- H-covered Si0.5Ge0.5(100) surface (2×1, 1 H on each dimer atom), etch step (*Ge)2(*SiH)Ge• + C2F6(g) → (*Ge)2(*SiH)GeF + CF3(CF2)(g) (the dangling bond taking F from C2F6), 1.22 nm² cell: HSE06-D3(BJ)//r²SCAN+rVV10 (remark: its k-points omit Γ, so the gap may be too wide; one random arrangement of the alloy) position of the slab's lowest empty electronic level after the step and loss of any gaseous product (vacuum level set to zero) -3.56 eV